Computed values

| crystal | symmetry | system | theory | remark | ΔEf relative to the most stable Cl site (Al-rich limit set by E_f = 0 for a native defect) [eV] | ΔEf relative to the most stable Cl site (Mo-rich limit set by E_f = 0 for a native defect) [eV] | defect formation energy relative to the lowest-energy Cl site, with chemical potentials halfway between their extremes [eV] |
|---|---|---|---|---|---|---|---|
| Al₈Mo₃ | C2/m | off-center substitutional Cl at the Al site, the 4i Al site whose nearest neighbor is Al at 2.65 Å, cell with β = 101° | DFT-r2SCAN | not checked against measurements | 3.11 | 0.59 | 1.20 |